| compound | symmetry | method | electron effective mass [m0] |
|---|---|---|---|
| YSbO4 | P2/c, no. 13 | DFT (PBE) | 0.45 |
| Tl3NSeS2 | Cm, no. 8 | r2SCAN meta-GGA | 0.55 |
| Sr2TiZrO6 | P4/mcc | PBEsol+U | 0.77 |
| GaAl5AsP5 | Pmm2, no. 25 | DFT (PBE) | 0.32 |